Simulation summary

Crystal, Symmetry, Theory, Average volume per atom [A^3/atom]
Cu₂SiTe₄, P4̄2m, r2SCAN+rVV10, 27.1
ZrFeAs, I4/mmm, r2SCAN meta-GGA, 16.2
NaAg2AcF8, I422, r2SCAN meta-GGA, 15.2
Ca₂Pt₄Ge₃P, P4̄m2, r2SCAN meta-GGA, 18.6